hydroxylated ZrO$_{2}$($\bar{1}$11) of the monoclinic phase, with 4.5 bridging OH groups per nm², reaction O-H* + Sn(NMe2)4 → O-Sn(NMe2)3* + HNMe2 (first ligand exchange), 1.33 nm² cell; HSE06-D3(BJ)//r²SCAN+rVV10 (remark: not checked against measurements); E$_{rxn}$ (non-interacting reactants to non-interacting products) -2.09 eV; ΔE from infinitely separated reactants to infinitely separated products for the best of the sites tested -2.98 eV; reaction energy from isolated reactants to adsorbed products (before desorption) -2.49 eV; energy cost of releasing the product molecule from the surface into the gas phase 0.41 eV
O vacancy plus Cl close to the interface between Al$_{2}$SiO$_{5}$ and the (0001) face of GaN, 0.8 Å into the amorphous Al2SiO5 from interface 1, the Ga face, (0001), of GaN against Al2SiO5; HISS (remark: one site in one model; a lower structure may be missing; not checked against measurements); defect passivation energy with a reservoir of Cl$_{2}$ molecules and a mid-gap Fermi level in GaN (negative for an exothermic reaction) -1.59 eV; reaction energy for defect + HCl → passivated defect + 1/2 H$_{2}$ (negative if exothermic), Fermi level at midgap of GaN -0.57 eV
C in Fd-3m, Pd on C's site, net spin 1 μB at charge +1 and 2 μB at charge 0; DD-r²SCAN (remark: the spin is unsure); trap level E$_{t}$ − E$_{v}$ (+/0) 2.36 eV; trap depth E$_{c}$ − E$_{t}$ (+/0) 3.23 eV
amorphous InGaO_x (In/Ga = 1/2), O atom (neighbours Ga at 1.94 Å (which has 5 O), In at 2.20 Å (6 O), In at 2.22 Å (5 O), In at 2.46 Å (5 O); 1.55 Å from the defect) at an O vacancy (charge 0; the missing O was bonded to 2 In and 1 Ga; nearest metals Ga at 1.6 Å, In at 1.7 Å, In at 2.7 Å, In at 2.9 Å and Ga at 3.4 Å); HSE06 on r²SCAN geometries (remark: such values missed their lab check; a learned potential made the glass); C_Q(¹⁷O) -2.30 MHz; quadrupolar asymmetry parameter η$_{Q}$ 0.22